ordered Mo₀.₅W₀.₅Ir₂Ga in P4/mmm by HSE06 hybrid DFT -> DOS within ~0.2 eV of E$_F$ 0.215 states/eV per atom
In$_3$LaAs$_2$ in P$\bar{3}$m1, #164 by r2SCAN meta-GGA -> DOS within ~0.2 eV of E$_F$ 0.493 states/eV per atom